First-principles data

SrB₆ (Pm3̄m, No. 221), (110) facet, terminated by a half-occupied layer of SrB₂ over 2 B by r2SCAN -> E_vac − EF 3.40 eV; vs measured: SrB6 (Pm-3m): work function 2.67 eV (Richardson constant 0.14 A/cm2K2)
Sr2MgUO6 (P21/c), Mg vacancy, in the growth that favours it most by r²SCAN with HSE06 band edges (remark: further charges may be stable) -> energy of defect formation with the Fermi level at the gap centre 2.74 eV
HgCd₂Se₂S (Cmc2₁, No. 36), lanthanum replacing mercury (La_{Hg}), in the growth that favours it most by r²SCAN+rVV10 with HSE06 band edges -> formation energy E_f of the defect with charge +1 for a Fermi level at the top of the valence band 0.28 eV, formation energy E_f of the defect with charge 0 for a Fermi level at the top of the valence band 1.47 eV
Ca₃PI₃ (I4₁32, No. 214), (100) facet, terminated by Ca over CaPI₃ by r²SCAN+rVV10 -> out-of-plane displacement of outer calcium atoms (positive away from the slab centre) -0.19 Å